Computed values

Pd₃Cu₂In (010) surface (Cmmm), d_slab = 6.2 Å by DFT-r2SCAN => DOS near E_F (about ±0.2 eV) 0.309 states/eV per atom
Ba₂Rh (112̄0) surface (P3̄m1), d_slab = 6.6 Å by DFT-HSE06 => DOS near E_F (about ±0.2 eV) 0.745 states/eV per atom
MoFe₂Pt₃ (P4/mmm) by DFT-r2SCAN => DOS near E_F (about ±0.2 eV) 0.543 states/eV per atom, near-E_F spin polarization -28.59 %, largest on-site spin moment 3.289 μB
Ag₇Cu (Cmmm) by optPBE-vdW => DOS near E_F (about ±0.2 eV) 0.245 states/eV per atom
Cr2TaNbC4 (R-3m) by HISS => DOS near E_F (about ±0.2 eV) 0.122 states/eV per atom, near-E_F spin polarization 11.70 %, largest on-site spin moment 2.596 μB
FeGa2Al6 (P-62m), (10-10) surface, 6.1 Å film by DFT-r2SCAN => DOS near E_F (about ±0.2 eV) 0.355 states/eV per atom, near-E_F spin polarization -14.33 %, largest on-site spin moment 1.573 μB
MgYAl₄ (100) surface (Immm), d_slab = 11.2 Å by MS-B86bl => DOS near E_F (about ±0.2 eV) 0.475 states/eV per atom
WIr₃Co₂, (110) thin film, thickness ≈ 8 Å, indices referred to the ordered cell, Ni substituted for the outermost Co by DFT-HSE06 => DOS near E_F (about ±0.2 eV) 0.416 states/eV per atom, near-E_F spin polarization 4.69 %, largest on-site spin moment 2.228 μB
ZrAuCu (P6̄m2) by DFT-r2SCAN => DOS near E_F (about ±0.2 eV) 0.585 states/eV per atom, mean magnitude of the group velocity on the Fermi surface 4.612 10⁵ m/s
Ba₂Au₂Sn (010) surface (Immm), d_slab = 12.8 Å by DFT-PBEsol => DOS near E_F (about ±0.2 eV) 0.446 states/eV per atom
Cu₂SiTe₃ (100) surface (Imm2), d_slab = 6.3 Å by vdW-DF3-opt1 => DOS near E_F (about ±0.2 eV) 0.831 states/eV per atom
Sr₂Ir (110) surface (Fm3̄m), d_slab = 7.6 Å by DFT-PBEsol => DOS near E_F (about ±0.2 eV) 0.876 states/eV per atom
Mg₂NiAg (110) surface (P4/mmm), d_slab = 6.5 Å by DFT (LDA) (remark: doubtful) => DOS near E_F (about ±0.2 eV) 0.448 states/eV per atom
WMn₂Si (110) surface (Fm3̄m), d_slab = 4.1 Å by WC => DOS near E_F (about ±0.2 eV) 1.121 states/eV per atom, near-E_F spin polarization -22.36 %, largest on-site spin moment 1.471 μB
Sc₅ZrRh₄ (P4/mmm) by DFT (LDA) => DOS near E_F (about ±0.2 eV) 0.718 states/eV per atom
Fe₄Co₃ (0001) surface (R3̄m), d_slab = 11.3 Å by DFT-HSE06 => DOS near E_F (about ±0.2 eV) 0.207 states/eV per atom, near-E_F spin polarization 33.56 %, largest on-site spin moment 3.428 μB
Zr₂MoN₃ (100) surface (C2/m), d_slab = 17.1 Å by BEEF-vdW => DOS near E_F (about ±0.2 eV) 0.362 states/eV per atom
CoPt₅ (010) surface (Cmmm), d_slab = 17.4 Å by N12 => DOS near E_F (about ±0.2 eV) 1.419 states/eV per atom, near-E_F spin polarization -27.49 %, largest on-site spin moment 1.940 μB
HfAu5 (Cmmm), (010) surface, 12.0 Å film by DFT-HSE06 => DOS near E_F (about ±0.2 eV) 0.403 states/eV per atom
V₃PdCu (I4mm) by DFT-r2SCAN => DOS near E_F (about ±0.2 eV) 0.829 states/eV per atom
TaNb₇ (I4/mmm) by r2SCAN+SOC => DOS near E_F (about ±0.2 eV) 1.453 states/eV per atom
Sc2Rh6B (Fm-3m), (111) surface, 18.3 Å film by DFT-PBEsol => DOS near E_F (about ±0.2 eV) 0.799 states/eV per atom
In₂SbSe (110) surface (P4/mmm), d_slab = 8.9 Å by DFT-HSE06 (remark: doubtful) => DOS near E_F (about ±0.2 eV) 0.201 states/eV per atom
CoPtNi₂ (P4mm) by DFT-PBEsol => DOS near E_F (about ±0.2 eV) 1.299 states/eV per atom, mean magnitude of the group velocity on the Fermi surface 2.733 10⁵ m/s, near-E_F spin polarization -66.88 %, largest on-site spin moment 1.802 μB